DFT results

compound, symmetry, system, method, density of states within about 0.2 eV of the Fermi level [states/eV per atom]
Ag2CuZn3(010) slab, Cmmm, 19.0 Å film, HSE06, 0.225